Simulation summary

[ωB97M-V//ωB97X-D3(BJ)] gaseous InF2(PMe3), name: difluoro(trimethylphosphine)indium (remark: not checked against measurements): adiabatic EA = 2.38 eV
[ωB97M(2)//PBE0-D3(BJ)] gas-phase reaction Sb(NEt2)3 → Sb(NHEt)(NEt2)2 + C2H4 (remark: not checked against measurements): ΔH‡ (298 K), one step = 261.5 kJ mol⁻¹